First-principles data

[LAK + Boltzmann transport with a constant relaxation time] Ca2AgSi3 in Fmmm, r2SCAN structure, axes a < b < c (remark: the same calculation in r2SCAN missed its lab check on Hall coefficients for a constant mean free path; the mean Hall coefficient's sign depends on the scattering that is assumed; so anisotropic that a polycrystal's value can lie far from the mean): low-field Hall coefficient R0 for H ∥ a at T = 295 K = -0.729 ×10⁻¹⁰ m³/C, ordinary Hall coefficient for B ∥ b and ωcτ ≪ 1 at 295 K (RH < 0 for electrons) = -16.2 ×10⁻¹⁰ m³/C, ordinary Hall coefficient R0 in the low-field limit (T = 295 K, H ∥ c, negative for electrons) = 21.7 ×10⁻¹⁰ m³/C, ordinary RH at 295 K (low-field limit, directional average, negative if electron-like) = 1.57 ×10⁻¹⁰ m³/C
[LAK + Boltzmann transport with a constant mean free path] hexagonal lithium monoboride (LiB) in P6_3/mmc, relaxed using the r2SCAN functional (remark: the same calculation in r2SCAN missed its lab check; the lattice has imaginary phonons at 295 K in one or more functionals; the mean Hall coefficient's sign depends on the scattering that is assumed; so anisotropic that a polycrystal's value can lie far from the mean): low-field Hall coefficient R0 for H ∥ a at T = 295 K = -5.77 ×10⁻¹⁰ m³/C, ordinary Hall coefficient R0 in the low-field limit (T = 295 K, H ∥ c, negative for electrons) = 0.520 ×10⁻¹⁰ m³/C, ordinary RH at 295 K (low-field limit, directional average, negative if electron-like) = -3.68 ×10⁻¹⁰ m³/C